Simulation summary

alpha-cristobalite SiO2 (101) surface, single silanol coverage 4.9 /nm², reaction O-SiHMe(OEt)* + O3 → O-SiMe(OEt)(OOOH)* (oxidant's insertion; following O-H* + SiHMe(OEt)2 → O-SiHMe(OEt)* + EtOH; the grafted Si is bonded to one O of the surface), lateral cell area of 1.63 nm² / ωB97M-V//r²SCAN+rVV10 (remark: not checked against measurements) / adsorption energy before reaction (negative if bound) -0.28 eV / reaction energy (from the separated reactants to the product) -4.11 eV / reaction energy (from the separated reactants to the product, at the best site found) -4.23 eV